[SCAN] W4S5Se3 [Pm], Pm order with 25% unlike pairs (remark: doubtful: it includes the strain energy of another functional's geometry): ΔE relative to the Pm ordered structure (35% unlike pairs) = -0.918 meV atom⁻¹